With r2SCAN, we obtain for an Irᵢ center in 4H-SiC (4H polytype, charge -1) a Bader charge of Si (one atom 2.6 Å from the defect's centre) of 2.71 e, a Bader charge of C (mean over 2 atoms 3.4 Å from the defect's centre) of -2.76 e, a Bader charge of C (mean over 2 atoms 3.5 Å from the defect's centre) of -2.75 e, a Bader charge of C (one atom 3.6 Å from the defect's centre) of -2.74 e, a Bader charge of Si (mean over 2 atoms 3.7 Å from the defect's centre) of 2.77 e and a Bader charge of C (mean over 2 atoms 3.9 Å from the defect's centre) of -2.75 e.
With r²SCAN on r²SCAN+rVV10 geometries, we obtain for a Si atom (bonded to 3 C and Cl) of intact adsorbed SiMe3Cl on clean GaN(101̄0) (coverage 1.01 per nm²) (remark: at best metastable, as a reacted form is lower) a Bader charge of Si (ground state) of 2.79 e, a Bader charge of Si (with the core hole, counting its charge) of 1.83 e and an adsorbate's gain of Bader electrons with the core hole (which overstates the charge transfer) of 0.15.